1. aniline adsorbed on TiN(111), with a full layer of O in the places of the next N, coverage 1.08 per nm², intact: rev-vdW-DF2 (remark: an idealized termination; a bond of the surface opens) shortest C-Ti bond length between adsorbate and surface 2.46 Å
2. C2H6 adsorbed on bare C54-TiSi2(001), coverage 0.64 per nm², intact: rev-vdW-DF2 (remark: the thin slab distorts; the surface is metastable, as it has a lower form) shortest C-Ti bond length between adsorbate and surface 2.75 Å
3. MgCp2 adsorbed on bare rutile TiO2(110), undissociated, 0.87 molecules/nm²: r2SCAN+rVV10 (remark: partly dissociated, with a bond stretched by over 18%) shortest C-Ti bond length between adsorbate and surface 2.53 Å, shortest Mg-O bond length between adsorbate and surface 1.96 Å, largest change in Mg-C bond length on adsorption 1.463 Å, largest Δr(C–C) upon adsorption 0.027 Å